{"formula": "amorphous organosilicate dielectric (SiCOH) containing one -CH3 group per silicon atom (simulated as Si22C22O33H66)", "case": "reaction Si-CH3 + NH3 → Si-NH2 + CH4 of one molecule with one Si-CH3 bond, at one 1.84 Å bond picked as typical, with the attacked Si bonded to 3 O and 1 C, and the leaving C to 3 H and 1 Si at angles of 109°, 111° and 113° to the bond", "xc": "rev-vdW-DF2 on r2SCAN+rVV10 geometries", "remark": "the same calculation in r2SCAN+rVV10 missed its lab check on reaction energies; the glass is a bond-switching model", "reaction energy (from the free gas and the empty glass, with the by-product removed to the gas, negative if favourable) [eV]": -0.63}
{"formula": "In-Ga-O in the amorphous phase (In:Ga at. ratio 2:1)", "case": "In atom (bonded to 6 O; 3.62 Å from the defect) at interstitial H (charge -1; as H on metal; nearest metals In at 1.9 Å, Ga at 2.4 Å, In at 2.6 Å, Ga at 2.9 Å and In at 3.0 Å)", "xc": "HSE06 on r2SCAN geometries", "remark": "such values missed their lab check, which had only other elements; a learned potential made the glass; usually not the lowest form at this charge", "quadrupole coupling C_Q of ¹¹⁵In [MHz]": 241}
{"formula": "gas-phase dissociation PMe2(NHMe)⁺ → PMe2⁺ + NHMe", "xc": "ωB97M-V//ωB97X-D3(BJ)", "remark": "not checked against measurements", "dissociation energy at 0 K [eV]": 3.67}
{"formula": "gas-phase reaction Mo(iPr)F5 → MoF5 + iPr", "xc": "a collision-limit estimate on PBE0-D3(BJ)", "remark": "not checked against measurements", "log10 of an upper bound on the high-pressure rate constant in s⁻¹ (200 °C)": 9.4, "log10 of an upper bound on the high-pressure rate constant in s⁻¹ (300 °C)": 11.3, "log10 of an upper bound on the high-pressure rate constant in s⁻¹ (400 °C)": 12.5}
{"formula": "F* on clean α-Al2O3(0001)", "case": "coverage 0.73 per nm²", "xc": "RPBE-D3//r2SCAN+rVV10", "remark": "not checked against measurements; the gap nearly closes, so it's sensitive to the cell and method", "adsorption energy (negative if bound) [eV]": -3.61, "adsorption energy (against half a free F2 molecule) [eV]": -2.63}
{"formula": "gaseous CI2", "case": "name: diiodomethylene", "xc": "ωB97M-V//ωB97X-D3(BJ)", "vertical ionization energy [eV]": 8.78, "adiabatic ionization energy [eV]": 8.18}
{"formula": "ZnO (zinc monoxide)", "case": "Al_Zn-V_Zn associate, charge 0, spin 1/2, about C1 symmetry, nucleus: O with 3 Zn at 2.00 to 2.01 Å, with the most spin", "xc": "r2SCAN on HSE06 geometries", "quadrupole coupling eQVzz/h of ¹⁷O [MHz]": -6.61, "net spin on the atom (in its Voronoi cell) [electrons]": 0.558}
{"formula": "dissociation of adsorbed SiF3N(CH3)2 into adsorbed SiF2N(CH3)2 and adsorbed F on the Si-terminated (021) surface of C49-TiSi2 (indexed with a < c < b)", "xc": "optB88-vdW//rev-vdW-DF2", "remark": "not checked against measurements", "reaction energy (each species adsorbed separately) [eV]": -0.26}
{"formula": "Pca2_1 HfO2 with 12.5 cat.% La clustered on adjacent cation sites and compensating V_O on 3.12% of O sites", "case": "stress-free, Hf28La4O62 cell", "xc": "HSE06", "remark": "not checked against measurements; the polar phase is strongly distorted", "lattice constant a [Å]": 5.263, "lattice constant b [Å]": 5.130, "lattice constant c [Å]": 5.179}
{"formula": "gas-phase ion-pair dissociation e⁻ + CFCl2 → CCl2⁺ + F⁻ + e⁻", "xc": "ωB97M-V//ωB97X-D3(BJ)", "remark": "not checked against measurements", "thermochemical threshold energy at 0 K [eV]": 9.98}
{"formula": "Ge(100)-(2×1), with one H on each dimer atom", "case": "etch step (*Ge)2(*GeH)GeH + H2(g) → (*Ge)2GeH2 + *GeH2 (H2 breaking the Ge-Ge dimer bond), 1.28 nm² cell", "xc": "HSE06-D3(BJ)//r2SCAN+rVV10", "remark": "not checked against measurements", "adsorption energy before reaction (negative if bound) [eV]": -0.04, "reaction energy (from the separated reactants to the product) [eV]": -0.04}
{"formula": "the second intermediate in the aqueous cleavage of the Ge-O bond of Ge(OH)3-OSiH3 (a cluster model of SiGe's oxide) by NH3", "case": "3 further explicit waters, etchant at 1 mol/L, associative path; at this point: adduct", "xc": "B3LYP-D4/C-PCM", "Ge-O distance (bond to the leaving group) [Å]": 1.859, "Ge-N distance (new bond) [Å]": 2.058, "angle between the new bond and the bond to the leaving group [degrees]": 88}
{"formula": "Co", "sg": "Fm-3m", "case": "F trapped at a vacancy, ferromagnetic, vacancies in equilibrium, under 1 bar each of HF and H2, if no compound forms", "xc": "PBEsol on rescaled RPBE geometries", "remark": "not checked against measurements", "log10 of the solubility in F atoms per host atom (100 °C)": -51.5, "log10 of the solubility in F atoms per host atom (400 °C)": -29.8, "log10 of the solubility in F atoms per host atom (800 °C)": -19.7}
{"formula": "cluster of 6 Ni atoms on α-cristobalite SiO2(101) with 4.9 surface F per nm²", "case": "lowest form found, unreacted with the surface", "xc": "rev-vdW-DF2", "remark": "the same calculation in r2SCAN+rVV10 missed its lab check; an atom lies within the surface; includes the cost of raising sunken adatoms to the surface; rests on an intact structure that is metastable against reacting with the surface", "binding energy per atom against isolated adatoms (positive if bound) [eV]": 1.54, "energy to detach one atom as an isolated adatom [eV]": 1.79}
{"formula": "m-hafnium(IV) oxide", "case": "Os_Hf, net spin 0 μB at charge -2 and 1 μB at charge -3", "xc": "HSE06", "remark": "a lower electronic state was found; one charge is never the lowest (negative U); from an extrapolated curve; such values missed their lab check", "relaxation energy (charge -3, from the geometry of charge -2) [eV]": 3.18}
{"formula": "Ta (elemental tantalum)", "sg": "Im-3m, no. 229", "case": "in tension along [111], other stresses relaxed", "xc": "r²SCAN", "remark": "not checked against measurements; approximate; only a few wavevectors were tested", "true stress at the first instability (by a soft phonon) [GPa]": 21.7, "engineering tensile strain at the first instability [%]": 20.0}
{"formula": "gas-phase dissociative ionization e⁻ + PCl2(OEt) → PCl2 + OEt⁺ (rearranged) + 2 e⁻", "xc": "PBE0-D3(BJ)//ωB97X-D3(BJ)", "remark": "not checked against measurements", "thermochemical threshold energy at 0 K [eV]": 9.91}
{"formula": "gas-phase dissociation Sn(OH)(dmap)⁻ (rearranged) → Sn(dmap)⁻ (rearranged) + OH", "case": "dmap: 1-dimethylamino-2-propoxo", "xc": "ωB97M-V//ωB97X-D3(BJ)", "remark": "not checked against measurements; the ion is at best metastable; a dipole-bound anion wouldn't show in this basis", "dissociation energy at 0 K [eV]": 3.87}
{"formula": "low-k organosilicate glass (SiCOH) with a 2:3 CH3:Si ratio (Si27C18O45H54 supercell)", "case": "reaction Si-O + NH3 → Si-NH2 + H-O of one molecule with one Si-O bond, mean over 3 typical bonds", "xc": "rev-vdW-DF2 on r2SCAN+rVV10 geometries", "remark": "the same calculation in r2SCAN+rVV10 missed its lab check on reaction energies; the glass is a bond-switching model", "reaction energy (from the free gas and the empty glass, negative if favourable) [eV]": 0.69}
{"formula": "Rh(111) (clean surface)", "case": "F atom (bonded to W, and to Rh of the surface; one of 3 alike) of intact adsorbed WF6, coverage 1.01 per nm²", "xc": "r2SCAN ΔSCF on r2SCAN+rVV10 geometries", "remark": "not checked against measurements", "core-level F 1s binding-energy shift (relative to F bonded to W in gaseous WF6, after adding the adsorbate-free surface's work function) [eV]": -4.86, "initial-state part of the F 1s shift (relative to F bonded to W in gaseous WF6, after adding the adsorbate-free surface's work function) [eV]": -1.96, "final-state (screening) part of the F 1s shift (relative to F bonded to W in gaseous WF6, after adding the adsorbate-free surface's work function) [eV]": -2.90}
{"formula": "monoclinic ZrO2", "sg": "P21/c", "case": "vacancy of O next to a vacancy of O, charge -1, spin 1/2, on the O site with 4 Zr at a mean 2.21 Å and the O site with 4 Zr at a mean 2.21 Å, about Ci symmetry, nucleus: Zr with 7 O at 2.05 to 2.28 Å, 4.07 Å from the atom with the most spin, mean of 2 alike", "xc": "PBEsol on HSE06 geometries", "net spin on the atom (in its Voronoi cell) [electrons]": 0.003}
{"formula": "gaseous InMe(iPr)", "case": "name: isopropyl(methyl)indium", "xc": "r2SCAN-D4//ωB97X-D3(BJ)", "remark": "not checked against measurements", "vertical ionization energy [eV]": 6.62, "adiabatic ionization energy [eV]": 5.76, "vertical electron affinity [eV]": 0.80, "adiabatic electron affinity [eV]": 1.20, "anion vertical detachment energy [eV]": 1.36}
{"formula": "reaction AlH(CH3)2Cl* + RuCl(CO)3* → Al(CH3)2Cl* + RuHCl(CO)3* on the Al-terminated RuAl(100) surface", "xc": "rev-vdW-DF2", "remark": "this method puts whole depositions too far uphill", "reaction energy (each species adsorbed separately) [eV]": 0.41}
{"formula": "defect complex of an oxygen vacancy and an added nitrogen atom near the a-Al2O3/a-InGaZn4O7 heterointerface", "case": "2.2 Å into the amorphous InGaZn4O7 from interface 1", "xc": "TASK", "remark": "one site in one model; a metastable level in HSE06; the glass itself may hold the carrier; the same calculation in HSE06 missed its lab check", "transition level above valence band of amorphous InGaZn4O7 (+1/0) [eV]": 0.13}